Simulation summary

HSE06 + spin-orbit coupling predicts that valence-band holes in Ba9Ge4O (#87) has a maximum PF/τ at 600 K of 25 ×10¹⁰ W/(m K² s) and a maximum PF/τ at 900 K of 29 ×10¹⁰ W/(m K² s). HSE06 + spin-orbit coupling predicts that holes in C11H9CuIN3O (P-1) (remark: The holes are so heavy that they may hop rather than move in bands, which the calculation assumes) has a maximum PF/τ at 300 K of 0.41 ×10¹⁰ W/(m K² s) and a maximum PF/τ at 600 K of 0.26 ×10¹⁰ W/(m K² s). r2SCAN + spin-orbit coupling predicts that mobile electrons in Bi4Se7Si (#164) (remark: The undoped crystal's own electrons and holes change the coefficient by 10 μV/K or more up to 10¹⁸ per cm³ at 300 K, up to 10¹⁹ at 600 K and up to 10²⁰ at 900 K, and the second set's often at heavier doping and lower temperature too. Those values hang on the gap, and on giving electrons and holes the same relaxation time. r2SCAN usually makes a gap too narrow. HSE06 gives these bands a gap of 0.22 eV) has a (S²σ/τ)_max at T = 600 K subject to abs(S) ≥ 100 μV/K of 5.4 ×10¹⁰ W/(m K² s) and a (S²σ/τ)_max at T = 900 K subject to abs(S) ≥ 100 μV/K of 11 ×10¹⁰ W/(m K² s). HSE06 + spin-orbit coupling predicts that holes in Na2CuP (Cmcm) has a (S²σ/τ)_max at T = 300 K subject to abs(S) ≥ 100 μV/K of 3.8 ×10¹⁰ W/(m K² s). HSE06 + spin-orbit coupling gives mobile electrons in AlMnSi (#62) a (S²σ/τ)_max at T = 300 K subject to abs(S) ≥ 100 μV/K of 13 ×10¹⁰ W/(m K² s). HSE06 + spin-orbit coupling gives mobile electrons in BeTe4Zn3 (#121) a (S²σ/τ)_max at T = 300 K subject to abs(S) ≥ 100 μV/K of 21 ×10¹⁰ W/(m K² s). HSE06 + spin-orbit coupling predicts that holes in Y2ZnS4 (Pnma) has a maximum PF/τ at 900 K of 26 ×10¹⁰ W/(m K² s). r2SCAN + spin-orbit coupling gives valence-band holes in PbSb2Te4 (#166) (remark: The undoped crystal's own electrons and holes change the coefficient by 10 μV/K or more up to 10¹⁸ per cm³ at 300 K, up to 10¹⁹ at 600 K and up to 10²⁰ at 900 K, and the second set's often at heavier doping and lower temperature too. Those values hang on the gap, and on giving electrons and holes the same relaxation time. r2SCAN can close a real gap. HSE06 gives these bands a gap of 0.12 eV) a maximum PF/τ at 900 K of 63 ×10¹⁰ W/(m K² s). r2SCAN + spin-orbit coupling gives holes in Cu3GaAl2Se6 (C2) (remark: The undoped crystal's own electrons and holes change the coefficient by 10 μV/K or more up to 10¹⁸ per cm³ at 900 K, and the second set's often at heavier doping and lower temperature too. Those values hang on the gap, and on giving electrons and holes the same relaxation time. r2SCAN usually makes a gap too narrow. HSE06 gives these bands a gap of 1.87 eV) a (S²σ/τ)_max at T = 300 K subject to abs(S) ≥ 100 μV/K of 11 ×10¹⁰ W/(m K² s). r2SCAN + spin-orbit coupling gives mobile electrons in tungsten disulphide (WS2) (#187) (remark: The undoped crystal's own electrons and holes change the coefficient by 10 μV/K or more up to 10¹⁸ per cm³ at 900 K, and the second set's often at heavier doping and lower temperature too. Those values hang on the gap, and on giving electrons and holes the same relaxation time. r2SCAN usually makes a gap too narrow. HSE06 gives these bands a gap of 1.59 eV) a (S²σ/τ)_max at T = 300 K subject to abs(S) ≥ 100 μV/K of 21 ×10¹⁰ W/(m K² s). r2SCAN + spin-orbit coupling gives mobile electrons in yttrium diselenide (YSe2) (#14) (remark: The undoped crystal's own electrons and holes change the coefficient by 10 μV/K or more up to 10¹⁸ per cm³ at 300 K, up to 10¹⁹ at 600 K and up to 10²⁰ at 900 K, and the second set's often at heavier doping and lower temperature too. Those values, of which some even have their sign reversed, hang on the gap, and on giving electrons and holes the same relaxation time. r2SCAN usually makes a gap too narrow. HSE06 gives these bands a gap of 0.54 eV) a (S²σ/τ)_max at T = 600 K subject to abs(S) ≥ 100 μV/K of 7.8 ×10¹⁰ W/(m K² s). r2SCAN + spin-orbit coupling gives valence-band holes in LaNb7O12 (#14) (remark: The undoped crystal's own electrons and holes change the coefficient by 10 μV/K or more up to 10¹⁹ per cm³ at 600 K and up to 10²⁰ at 900 K, and the second set's often at heavier doping and lower temperature too. Those values hang on the gap, and on giving electrons and holes the same relaxation time. r2SCAN usually makes a gap too narrow) a maximum PF/τ at 900 K of 6.5 ×10¹⁰ W/(m K² s).